[SOGGA] WZrO₄ (Imm2, #44): volume = 19.9 Å^3/atom
[r²SCAN+rVV10] Hg2Br3I (Cm), at 2 GPa: volume = 30.0 Å^3/atom
[r2SCAN meta-GGA] LaPt₂Ga (R3̄m, #166): volume = 20.9 Å^3/atom
[DFT (PBEsol)] Y₂IrAgC (P4/mmm, #123): volume = 18.8 Å^3/atom
[HSE06 hybrid DFT] Ta₂ZnC (R3m, #160): volume = 14.3 Å^3/atom
[HSE06 hybrid DFT] LaPdZnSi₂ (I4̄m2, #119): volume = 18.2 Å^3/atom
[DFT-LDA] Zr₂CO (P4/mmm, #123): volume = 11.9 Å^3/atom
[AM05] full-Heusler LiPd₂Si: volume = 12.6 Å^3/atom